DFT (PBEsol) gives Pb4Sn4SeS5Te2 in Fmm2 (remark: doubtful: the cell and its end members may not have kept one structure) an energy of mixing from Pb2Sn2S3Te and Pb2Sn2Se3Te in the Pmm2 structure of 7.762 meV/atom. HSE06 hybrid DFT gives the point defect Ni_Ir (site 1 of 3) in Ta₃Ir₅ in No. 65 (1 in every 20 substituted) a density of states within about 0.4 eV of the Fermi level of 0.479 states/eV per atom. HSEsol gives K2MgCoH6 in P-3 a density of states within about 0.4 eV of the Fermi level of 0.238 states/eV per atom. r2SCAN meta-GGA predicts that a (010)-oriented film of BiSb₃Te₆ (approximately 8 Å thick, indexed in the ordered unit cell, with S on the outermost Te sites) has a theoretical smallest direct gap of 0.779 eV. MS0 predicts that the point defect Pb_Ag in AuAg₂In in No. 139 (1 in every 18 substituted) (remark: doubtful: it includes the strain energy of another functional's geometry) has a substitution energy of 0.85 eV. PET-OMat-S (machine-learned potential) gives the neutral point defect Fe_Ni (site 4 of 5) in Fe₃PtNi₁₂ in No. 47 (32-atom cell, chemical potentials of the pure elements) a formation energy of -0.10 eV. HSE06 hybrid DFT predicts that the neutral point defect v_Pd in Pd₂AuZn₆ in No. 189 (27-atom cell, chemical potentials of the pure elements) (remark: doubtful: it includes the strain energy of another functional's geometry) has a formation energy of 1.88 eV. rMS-RPBEl gives BaRhIrSn₂ (100) in No. 119 (8.9 Å thick film) a work function of 3.62 eV. r2SCANh predicts that the neutral point defect v_S (site 2 of 3) in BeZn₅S₃Se₃ in No. 8 (36-atom supercell) has a theoretical widest gap near the Fermi level of 2.690 eV and a theoretical gap between filled and empty levels of 2.690 eV. HSE06 hybrid DFT predicts that Ta substituting for V (site 1 of 2) in monoclinic InVO4 in C2/m (1 in 4) has a theoretical widest gap near the Fermi level of 4.854 eV and a theoretical gap between filled and empty levels of 4.854 eV. r2SCAN+D3(BJ) gives a nanosheet of CaCdI₄ in No. 12 (1L nanosheet) an ionization potential of 6.89 eV. optB88-vdW gives the neutral point defect Te_Se (next to 3 Hf) in ordered Hf₀.₅Zr₀.₅SeTe in No. 164 (48-atom supercell) a density of states within about 0.4 eV of the Fermi level of 0.201 states/eV per atom. DFT (PBEsol) gives Pt₅Al in No. 123 a lowest optical phonon at the zone centre (negative if imaginary) of 52.45 cm⁻¹. DFT (PBEsol) gives Nb₂AlW₁₂ in No. 87 a theoretical band gap of 0.00 eV. r2SCAN meta-GGA gives Na₂CaSnBr₆ in No. 146 a lattice constant a of 7.413 Å and a lattice constant c of 20.05 Å. DFT (PBEsol) predicts that a neutral H interstitial in PtPd3In4 in R-3m (32-atom cell) has a density of states within about 0.4 eV of the Fermi level of 0.344 states/eV per atom. r2SCAN meta-GGA gives Sn substituting for Al (next to 3 Ag and 9 Al) in AgAl in R-3m (1 in 16) a substitution energy of 0.89 eV. optB88-vdW predicts that Li₂RhGa in No. 216 has a reflectance at 589 nm of 66.23 %, a refractive index at 589 nm of 1.726, an extinction coefficient at 589 nm of 3.607 and an extinction coefficient at 193 nm of 0.987. MS-PBEl predicts that AgTlO₂ (112̄0) in No. 166 (12.0 Å thick film) (remark: doubtful) has a work function of 5.03 eV. HSE06 hybrid DFT gives the point defect Ba_Cs (site 2 of 2) in Cs₂Sn₂O₃ in No. 166 (x_Ba = 6.25%) a theoretical widest gap near the Fermi level of 1.507 eV and a theoretical gap between filled and empty levels of 0.000 eV. r2SCAN+SOC gives the neutral point defect Nᵢ in Sc₂ZrGaN in No. 123 (40-atom cell, chemical potentials of the pure elements) (remark: doubtful: it includes the strain energy of another functional's geometry) a formation energy of -1.76 eV. SevenNet-l3i5 (machine-learned potential) predicts that Ba₈S₇O in No. 164 has a formation energy of -2.05 eV per atom. MACE-MPA-0 (machine-learned potential) gives the point defect C_O (1-fold site) in tetragonal lead(II) titanate (1 in every 18 substituted) a substitution energy of 7.63 eV. BEEF-vdW predicts that the point defect Ge_Ga in CrCo₂Ga Heusler alloy (1 in every 8 substituted) has a density of states within about 0.4 eV of the Fermi level of 0.968 states/eV per atom, a spin polarisation near the Fermi level of 78.38 %, a net spin moment of the cell of 25.23 μB and a largest spin moment on one atom of 1.714 μB.